Computed values

Within r2SCAN, a chlorine dopant on a selenium site (site 1 of 2) in ordered Hg0.5Zn0.5Se0.25Te0.75 [No. 6] (1 in 4) is found to have a cell length a of 7.608 angstrom, a lattice constant b of 4.425 angstrom, a c-axis length of 14.74 angstrom, an average bond length at the dopant site (4 nearest neighbors) of 3.086 angstrom and a ΔV_atom/V_atom of 1.218 %.

Within r2SCAN, a tantalum dopant on a zirconium site (next to 12 Zn and 4 Zr) in ScZr3Zn8 [No. 156] (1 in 9) is found to have a cell length a of 5.205 angstrom, a c-axis length of 8.349 angstrom, an average bond length at the dopant site (16 nearest neighbors) of 3.027 angstrom and a ΔV_atom/V_atom of -0.962 %.

A lead dopant on a silicon site (site 2 of 4) in 8H-SiC (12.5% Pb) was studied in HSE06, where its cell length a equals 3.146 angstrom, its c-axis length equals 20.74 angstrom, its average bond length at the dopant site (4 nearest neighbors) equals 2.144 angstrom and its ΔV_atom/V_atom equals 8.268 %.

Within HSE06, an indium dopant on a strontium site in SrLu2O4 [No. 63] (1 in 4) is found to have a cell length a of 3.310 angstrom, a lattice constant b of 10.92 angstrom, a c-axis length of 11.02 angstrom, an average bond length at the dopant site (6 nearest neighbors) of 2.629 angstrom and a ΔV_atom/V_atom of 0.278 %.

HfMoFe4 [No. 216] was studied in r2SCAN, where its cell length a equals 6.919 angstrom.

A nitrogen dopant on a sulfur site in famatinite (Cu3SbS4) (12.5% N) was studied in r2SCAN, where its cell length a equals 5.263 angstrom, its c-axis length equals 10.54 angstrom, its average bond length at the dopant site (4 nearest neighbors) equals 1.974 angstrom and its ΔV_atom/V_atom equals -5.721 %.

An antimony dopant on a rhenium site in SrReO3 [No. 12] (1 in 6) was studied in HSE06, where its cell length a equals 12.93 angstrom, its lattice constant b equals 5.776 angstrom, its c-axis length equals 4.264 angstrom, its average bond length at the dopant site (5 nearest neighbors) equals 2.108 angstrom and its ΔV_atom/V_atom equals 1.743 %.

An oxygen dopant on a fluorine site (site 3 of 4) in SrY2F8 [No. 5] (1 in 24) was studied in HSE06, where its cell length a equals 13.17 angstrom, its lattice constant b equals 4.240 angstrom, its c-axis length equals 5.598 angstrom, its average bond length at the dopant site (2 nearest neighbors) equals 2.317 angstrom and its ΔV_atom/V_atom equals 0.469 %.

Within r2SCAN+D3(BJ), a tungsten dopant on a silicon site in orthorhombic SiSe2 [No. 72] (1 in 16) is found to have a cell length a of 5.883 angstrom, a lattice constant b of 9.784 angstrom, a c-axis length of 5.882 angstrom, an average bond length at the dopant site (4 nearest neighbors) of 2.377 angstrom and a ΔV_atom/V_atom of 0.606 %.

A hafnium dopant on a titanium site (3-fold site) in alpha-Ti3C2Si (1 in 24) was studied in r2SCAN, where its cell length a equals 3.078 angstrom, its c-axis length equals 17.72 angstrom, its average bond length at the dopant site (3 nearest neighbors) equals 2.191 angstrom and its ΔV_atom/V_atom equals 0.923 %.

Within r2SCAN+D3(BJ), ordered Hf0.25Zr0.75S1.75Se0.25 [No. 156] is found to have a cell length a of 3.671 angstrom and a c-axis length of 23.55 angstrom.

A copper dopant on an aluminum site (next to 1 C and 3 N) in Al8C3N4 [No. 166] (1 in 24) was studied in r2SCAN, where its cell length a equals 3.224 angstrom, its c-axis length equals 55.36 angstrom, its average bond length at the dopant site (4 nearest neighbors) equals 2.085 angstrom and its ΔV_atom/V_atom equals 0.676 %.

ScRh4Ga3 [No. 166] was studied in r2SCAN, where its cell length a equals 4.321 angstrom, its c-axis length equals 21.00 angstrom, its density equals 9.767 g/cm^3, its mean nearest-neighbor separation equals 2.580 angstrom and its shortest nearest-neighbor distance equals 2.523 angstrom.

Within r2SCAN, Ti substituting for Pb in PbO2 [Pnma] (1 in 8) is found to have a cell length a of 8.007 angstrom, a lattice constant b of 3.484 angstrom, a c-axis length of 5.591 angstrom, an average bond length at the dopant site (7 nearest neighbors) of 2.107 angstrom and a ΔV_atom/V_atom of -2.548 %.

Zn substituting for Mg in MgSc2Ni [P4/mmm] (1 in 8) was studied in r2SCAN, where its cell length a equals 3.220 angstrom, its c-axis length equals 7.385 angstrom, its average bond length at the dopant site (12 nearest neighbors) equals 3.141 angstrom and its ΔV_atom/V_atom equals -2.936 %.

Within r2SCAN, Ca substituting for Mg in MgO2 [Pa-3] (1 in 16) is found to have a cell length a of 4.870 angstrom, an average bond length at the dopant site (6 nearest neighbors) of 2.279 angstrom and a ΔV_atom/V_atom of 2.262 %.

Cd3Hg2ZnSbSe5 [No. 8] (far pair) was studied in r2SCAN, where its cell length a equals 14.86 angstrom, its lattice constant b equals 8.532 angstrom, its c-axis length equals 13.11 angstrom and its minimum Sb–Sb separation equals 5.993 angstrom.

Within r2SCAN, CaAu2GaGe [No. 129] is found to have a cell length a of 4.319 angstrom and a c-axis length of 10.87 angstrom.

A bismuth dopant on a cadmium site (next to 1 S, 1 Se and 2 Te) in ordered CdS0.25Se0.5Te0.25 [No. 28] (1 in 16) was studied in r2SCAN, where its cell length a equals 8.684 angstrom, its lattice constant b equals 8.906 angstrom, its c-axis length equals 6.158 angstrom, its average bond length at the dopant site (4 nearest neighbors) equals 2.964 angstrom and its ΔV_atom/V_atom equals 1.257 %.

Within r2SCAN, an ultrathin sheet of ordered Zr0.25Ti0.75Se2 is found to have a cell length a of 7.267 angstrom and a distance between the outermost atomic planes of 3.074 angstrom.

Within PBEsol, RbLiCd3O4 [No. 8] is found to have a cell length a of 11.92 angstrom, a lattice constant b of 3.666 angstrom, a c-axis length of 8.631 angstrom, a density of 5.956 g/cm^3, a mean nearest-neighbor separation of 2.164 angstrom and a conventional unit cell angle β of 133.1 °.

A silicon dopant on an aluminum site (next to 6 Ni and 2 Ru) in RuNi2Al3 [No. 164] (1 in 18) was studied in r2SCAN, where its cell length a equals 4.100 angstrom, its c-axis length equals 5.044 angstrom, its average bond length at the dopant site (8 nearest neighbors) equals 2.460 angstrom and its ΔV_atom/V_atom equals -0.439 %.

Within r2SCAN, Fe12B5Si [Immm] is found to have a cell length a of 6.553 angstrom, a lattice constant b of 6.831 angstrom and a c-axis length of 7.776 angstrom.

Within r2SCAN, Ta substituting for Y in YB4 [P4/mbm] (1 in 8) is found to have a cell length a of 7.059 angstrom, a c-axis length of 4.000 angstrom, an average bond length at the dopant site (18 nearest neighbors) of 2.809 angstrom and a ΔV_atom/V_atom of -1.681 %.